Simulation summary

Task: estimate the r2SCAN+D3(BJ)-ATM+SOC result for tetragonal MgCs₂SiS₄ (space group I4̄2m, No. 121).
Answer: enthalpy of formation -1.39 eV atom⁻¹

Q: What does vdW-DF3-opt2 give for NiP2 (space group P21/c)?
A: The average DOS within approximately ±0.4 eV of the Fermi level is 0.227 states/eV per atom.

Q: What does DSH give for scheelite-type BaWO4 (space group I41/a) (-1% biaxial strain in the (001) plane)?
A: The calculated VBM–CBM gap is 8.13 eV.

Q: What does hybrid DFT (HSE06) give for cubic PbMn (space group P2₁3, No. 198)?
A: The average DOS within approximately ±0.2 eV of the Fermi level is 0.541 states/eV per atom, the spin polarization near the Fermi level is -33.17 % and the largest atomic spin magnetic moment is 4.522 Bohr magnetons.